Simulation summary

C15H16F3NO4 in P-1, no. 2 was studied in r²SCAN+rVV10, where its electron mass (at 6° from b) equals 1.3 m_e, its electron mass (at 9° from the normal to the bc plane) equals 11 m_e and its electron mass (at 9° from c) equals 24 m_e.
Within r2SCAN, Y6MoO12 in R-3 is found to have an electron mass (in the ab plane) of 17 m_e and an electron mass (along c) of 4.5 m_e.
FrCuUTe3 in Cmcm was studied in r²SCAN+rVV10, where its electron mass (along c) equals 1.6 m_e and its electron mass (along a) equals 1.8 m_e.
Within r²SCAN+rVV10, CsTbSe4 in P4/nbm is found to have an electron mass (in the ab plane) of 0.35 m_e and an electron mass (along c) of 2.6 m_e.
NiP3O9 in Pccn, no. 56 was studied in r²SCAN+U, where its electron mass (along b) equals 0.67 m_e and its electron mass (along a) equals 1.9 m_e.
CeOF in P4/nmm, no. 129 was studied in r²SCAN+U, where its electron mass (in the ab plane) equals 11 m_e and its electron mass (along c) equals 19 m_e.
Rb2NiF4 in I4/mmm was studied in r²SCAN+U, where its electron mass (in the ab plane) equals 3.6 m_e.
Li2PbSiS4 in I-42m, no. 121 was studied in r2SCAN, where its electron mass (in the ab plane) equals 0.39 m_e and its electron mass (along c) equals 1.1 m_e.
Within r2SCAN, Ba3SrTi4O12 in I4mm is found to have an electron mass (in the ab plane) of 0.48 m_e and an electron mass (along c) of 12 m_e.
Ba4SrRu3O12 in P6_3mc, no. 186 was studied in r2SCAN, where its electron mass (in the ab plane) equals 9.5 m_e and its electron mass (along c) equals 13 m_e.
Within r²SCAN+rVV10, Rb2AuO2 in I4/mmm, no. 139 is found to have an electron mass (in the ab plane) of 9.0 m_e.
Within r²SCAN+U, Li3Ti2V2O8 in C2/m, no. 12 is found to have an electron mass (along b) of 0.91 m_e, an electron mass (at 12° from the normal to the ab plane) of 2.0 m_e and an electron mass (at 12° from a) of 4.8 m_e.
Within r2SCAN, SrTcF6 in R-3m is found to have an electron mass (in the ab plane) of 9.5 m_e and an electron mass (along c) of 10 m_e.
Within r²SCAN+rVV10, CuC2S2O6F6 in P-1 is found to have an electron mass (at 2° from a) of 16 m_e.
Within r2SCAN, Rb2BO2(OH) in Pnma, no. 62 is found to have an electron mass (along b) of 0.47 m_e, an electron mass (along a) of 0.51 m_e and an electron mass (along c) of 0.55 m_e.
C22H18N2O4 in P-1, no. 2 was studied in r²SCAN+rVV10, where its electron mass (along a) equals 3.0 m_e.
Rb2PH in Pnma, no. 62 was studied in r²SCAN+rVV10, where its electron mass (along b) equals 0.28 m_e, its electron mass (along c) equals 0.36 m_e and its electron mass (along a) equals 0.37 m_e.
Within r²SCAN+rVV10, CsCuS4 in P-1, no. 2 is found to have an electron mass (at 7° from a) of 0.41 m_e, an electron mass (at 6° from the normal to the ab plane) of 1.7 m_e and an electron mass (at 17° from [110]) of 2.6 m_e.
Hg3O2Cl2 in P2_1/c, no. 14 was studied in r2SCAN, where its electron mass (at 7° from a) equals 0.21 m_e, its electron mass (along b) equals 0.29 m_e and its electron mass (at 7° from the normal to the ab plane) equals 0.38 m_e.
K2ReF6 in P-3m1 was studied in r2SCAN, where its electron mass (in the ab plane) equals 16 m_e.
Pd(NO3)2·2H2O in P2_1/c, no. 14 was studied in r²SCAN+rVV10, where its electron mass (along b) equals 2.2 m_e and its electron mass (along a) equals 3.9 m_e.
Within r2SCAN, Ca2Ru2O7 in Ima2 is found to have an electron mass (along c) of 0.55 m_e, an electron mass (along a) of 3.2 m_e and an electron mass (along b) of 25 m_e.
K3NaTl4Br8 in R-3m, no. 166 was studied in r²SCAN+rVV10, where its electron mass (in the ab plane) equals 0.39 m_e and its electron mass (along c) equals 0.64 m_e.
Within r2SCAN, LiB2PO6 in C2/c, no. 15 is found to have an electron mass (normal to the bc plane) of 0.55 m_e, an electron mass (along b) of 0.57 m_e and an electron mass (along c) of 0.72 m_e.